| Formula | System | Method | Remark | Adlayer thickness from the outermost atom of the uncoated surface to that of the adsorbates, disregarding hydrogen [Å] |
|---|---|---|---|---|
| clean Cu(111) single-crystal surface | ordered monolayer of the thiol C11H24S (R-SH → RS* + ½ H2, R = undecyl), packing density 3.64 molecules/nm², 1 per supercell | rev-vdW-DF2 | this kind of calculation missed its lab check; without the metal adatoms that real thiolates bind | 10.4 |
| hydroxylated α-Al2O3(0001) surface with 15.3 bridging OH groups per nm² | ordered monolayer of the aminosilane C10H17NSi (O-H* + R-SiMe2(NMe2) → O-SiMe2R* + HNMe2, R = phenyl), packing density 2.04 molecules/nm², 2 per supercell | rev-vdW-DF2 | this kind of calculation missed its lab check | 4.6 |